1. Bi1 Ni1 Rh1 Sb1 Sr1 in P4/nmm, under +4.5% shear between [100] and [001]: DFT (r2SCAN) (remark: doubtful) energy difference ΔE with respect to the unstrained lattice 4.356 meV atom⁻¹
2. BaAl2ZrO6 in P21/c, -2.4% biaxial strain in the (001) plane: MACE-MPA-0 (machine-learned potential) energy difference ΔE with respect to the unstrained lattice 8.521 meV atom⁻¹, mean in-plane normal stress in the tension-positive convention -4.053 GPa
3. Ba1 Cr1 S2 in P4/nmm, biaxial ε_∥ = +1.5%, (001) plane: MACE-MPA-0 (machine-learned potential) energy difference ΔE with respect to the unstrained lattice 4.116 meV atom⁻¹, mean in-plane normal stress in the tension-positive convention 1.740 GPa
4. BaScAuTe3 in Cmcm, -0.8% biaxial strain in the (001) plane: DFT (r2SCAN) energy difference ΔE with respect to the unstrained lattice 1.187 meV atom⁻¹, mean in-plane normal stress in the tension-positive convention -0.789 GPa
5. Cd6 Hg2 S7 Se1 in P3m1, biaxial ε_∥ = +1%, (11-20) plane: PET-OMAD-S (machine-learned potential) energy difference ΔE with respect to the unstrained lattice 1.157 meV atom⁻¹, mean in-plane normal stress in the tension-positive convention 0.753 GPa
6. Fe1 Mg1 Sc2 in P4/mmm, biaxial ε_∥ = +1%, (001) plane: hybrid DFT (HSE06) energy difference ΔE with respect to the unstrained lattice 1.732 meV atom⁻¹, mean in-plane normal stress in the tension-positive convention 1.554 GPa
7. As1 Pd2 Rh2 Sb1 in P4mm, +1% strain applied along the [110] axis: MACE-MPA-0 (machine-learned potential) energy difference ΔE with respect to the unstrained lattice 0.645 meV atom⁻¹, uniaxial stress (tension positive) 1.193 GPa
8. Al1 Ga1 Pt2 Zr2 in P-6m2, under +6.75% shear between [1-100] and [0001]: PET-OMat-S (machine-learned potential) energy difference ΔE with respect to the unstrained lattice 9.212 meV atom⁻¹, shear stress τ 2.589 GPa
9. K2 O6 Ta1 Zr1 in Fm-3m, biaxial ε_∥ = +0.75%, (001) plane: SevenNet-l3i5 (machine-learned potential) energy difference ΔE with respect to the unstrained lattice 1.689 meV atom⁻¹, mean in-plane normal stress in the tension-positive convention 2.514 GPa
10. Ge2 Mo1 Zr2 in P4/mbm, biaxial ε_∥ = +3%, (100) plane: MACE-MPA-0 (machine-learned potential) energy difference ΔE with respect to the unstrained lattice 5.406 meV atom⁻¹, mean in-plane normal stress in the tension-positive convention 4.166 GPa
11. wolframite-type MgWO4, -0.75% strain applied along the [100] axis: DFT (PBEsol) energy difference ΔE with respect to the unstrained lattice 0.362 meV atom⁻¹, uniaxial stress (tension positive) -1.186 GPa
12. In6 S7 in P21/m, biaxial ε_∥ = -0.75%, (010) plane: PET-OMat-S (machine-learned potential) energy difference ΔE with respect to the unstrained lattice 0.609 meV atom⁻¹, mean in-plane normal stress in the tension-positive convention -0.531 GPa
13. Ag2 S1 Se3 Si1 Zn1 in Cm, under biaxial strain of +2.4% in the (001) plane, other dimensions fixed: DFT (r2SCAN) energy difference ΔE with respect to the unstrained lattice 9.859 meV atom⁻¹, mean in-plane normal stress in the tension-positive convention 2.772 GPa
14. Ga5 Mn2 in P4/mbm, biaxial ε_∥ = +2.4%, (110) plane: DFT (r2SCAN) (remark: doubtful) energy difference ΔE with respect to the unstrained lattice 9.364 meV atom⁻¹, mean in-plane normal stress in the tension-positive convention 3.316 GPa
15. Au2Ag2Ga in P4/mbm, -3% uniaxial strain along [110]: MACE-MPA-0 (machine-learned potential) energy difference ΔE with respect to the unstrained lattice 3.739 meV atom⁻¹, uniaxial stress (tension positive) -2.069 GPa
16. As2 Ge3 Sb1 in C2/m, biaxial ε_∥ = +3%, (001) plane: optPBE-vdW energy difference ΔE with respect to the unstrained lattice 11.00 meV atom⁻¹, mean in-plane normal stress in the tension-positive convention 2.092 GPa
17. inverse Heusler Mn2CoGe in F-43m, -0.75% biaxial strain in the (001) plane: SevenNet-0 (machine-learned potential) energy difference ΔE with respect to the unstrained lattice 0.154 meV atom⁻¹, mean in-plane normal stress in the tension-positive convention -0.267 GPa
18. MgHg2ZnTe4 in P-4m2, -1% uniaxial strain along [001]: CHGNet 0.3.0 (machine-learned potential) energy difference ΔE with respect to the unstrained lattice 0.054 meV atom⁻¹, uniaxial stress (tension positive) -0.056 GPa
19. C1 F1 Sr1 in C2/m, biaxial ε_∥ = -1.5%, (001) plane: PET-MAD-S 1.6 (machine-learned potential) energy difference ΔE with respect to the unstrained lattice 2.572 meV atom⁻¹, mean in-plane normal stress in the tension-positive convention -1.514 GPa
20. Co1 Ge1 La2 Si1 in Cm, -0.8% strain applied along the [100] axis: PET-OMat-S (machine-learned potential) energy difference ΔE with respect to the unstrained lattice 0.382 meV atom⁻¹, uniaxial stress (tension positive) -0.667 GPa
21. CuAl2O4 spinel, -0.5% strain applied along the [001] axis: CHGNet 0.3.0 (machine-learned potential) energy difference ΔE with respect to the unstrained lattice 0.068 meV atom⁻¹, uniaxial stress (tension positive) -0.437 GPa
22. LaPtGa2 in Cmmm, -4.5% biaxial strain in the (010) plane, other dimensions held: PET-OMat-S (machine-learned potential) energy difference ΔE with respect to the unstrained lattice 58.07 meV atom⁻¹, mean in-plane normal stress in the tension-positive convention -10.55 GPa
23. La4Al2O in I4/mmm, +3.6% shear strain between [110] and [001]: PET-OMat-S (machine-learned potential) energy difference ΔE with respect to the unstrained lattice 1.203 meV atom⁻¹, shear stress τ 0.332 GPa
24. Cs2NaScCl6 double perovskite in Fm-3m, -2% biaxial strain in the (001) plane: mBEEF energy difference ΔE with respect to the unstrained lattice 4.591 meV atom⁻¹, mean in-plane normal stress in the tension-positive convention -1.031 GPa
25. Cu3 Ni1 Pd1 Sc1 in R3m, biaxial ε_∥ = +1%, (0001) plane: PET-OMat-S (machine-learned potential) energy difference ΔE with respect to the unstrained lattice 1.850 meV atom⁻¹, mean in-plane normal stress in the tension-positive convention 2.170 GPa
26. Au4 V1 in C2/m, under +1.2% shear between [010] and [100]: MACE-MPA-0 (machine-learned potential) energy difference ΔE with respect to the unstrained lattice 0.411 meV atom⁻¹, shear stress τ 0.637 GPa
27. C2H6Hg in P21/c, under +1.12% shear between [001] and [010]: r2SCAN+D3(BJ)-ATM energy difference ΔE with respect to the unstrained lattice 0.064 meV atom⁻¹, shear stress τ 0.071 GPa
28. Te1 Zn1 in P63mc, biaxial ε_∥ = +2%, (0001) plane: PET-OMat-S (machine-learned potential) energy difference ΔE with respect to the unstrained lattice 6.321 meV atom⁻¹, mean in-plane normal stress in the tension-positive convention 1.698 GPa
29. InGaZnO4 in R3m, +4.5% shear strain between [11-20] and [1-100]: PET-OMat-S (machine-learned potential) energy difference ΔE with respect to the unstrained lattice 4.322 meV atom⁻¹, shear stress τ 2.481 GPa
30. Cd5 Sc4 Ti1 in P4/mmm, biaxial ε_∥ = -0.5%, (110) plane: PET-OMat-S (machine-learned potential) energy difference ΔE with respect to the unstrained lattice 0.517 meV atom⁻¹, mean in-plane normal stress in the tension-positive convention -0.768 GPa
31. Li2 Nb6 O30 Ti7 in P3, -1.5% strain applied along the [1-100] axis: DFT (PBEsol) energy difference ΔE with respect to the unstrained lattice 1.236 meV atom⁻¹, uniaxial stress (tension positive) -2.288 GPa
32. FeRh4AuGa2 in P4/mmm, +3% biaxial strain in the (001) plane: DFT-LDA energy difference ΔE with respect to the unstrained lattice 4.325 meV atom⁻¹, mean in-plane normal stress in the tension-positive convention 0.728 GPa